Computed values

r²SCAN gives the (001) facet of orthorhombic Sr4AgZn3 in #25 (outermost layer Sr, subsurface Zn, Zn, Sr, Sr and Ag) a work function of 2.40 eV.
r²SCAN predicts that the (010) facet of monoclinic BaIrO3 in #15 (outermost layer half a plane of Ba2Ir2, subsurface O) has a work function of 3.55 eV.
r²SCAN predicts that the (101) surface of SrAu2Ge2 in I4/mmm (ending in Au over Ge) has a work function of 4.79 eV.
r²SCAN predicts that the (110) surface of Y5Al3C4 in P4/mbm (ending in Y2C over 2 Al) has a work function of 3.00 eV.
r²SCAN gives the (101) facet of tetragonal Ca2Pt7AlP3 in #119 (outermost layer half a plane of Ca, subsurface Pt, Al, Pt, Ca and P) a work function of 3.47 eV.
r²SCAN predicts that the (11-2) facet of monoclinic SrZn2Sn2 in #11 (outermost layer ZnSn, subsurface Zn) has a work function of 3.96 eV.
r²SCAN gives the (100) surface of TiPtSi in Pnma (ending in Ti over Pt) a work function of 3.12 eV.
r²SCAN predicts that the (110) facet of tetragonal Y11In6Ge4 in #139 (outermost layer Y2In (out of Y4In), subsurface Y5Ge2) has a work function of 3.30 eV.